WTl6O12 [#148] | PET-OMat-S (machine-learned potential) | volume per atom 14.3 A^3/atom
MnNb2 [#139] | LAK | volume per atom 16.6 A^3/atom
Lu2NBi [P4/nmm] | HISS | volume per atom 21.9 A^3/atom
CS2 [#136], at 4 GPa | optB88-vdW | volume per atom 20.1 A^3/atom
Al2LiIO6 [#146] | GGA-PBEsol | volume per atom 10.0 A^3/atom
AlNi2B2 [#65] | MACE-MPA-0 (machine-learned potential) | volume per atom 9.3 A^3/atom
CrRb3Te4 [#217], -0.5% biaxial strain in the (001) plane | SOGGA | volume per atom 38.5 A^3/atom
MoTa [#227] | HSE | volume per atom 16.5 A^3/atom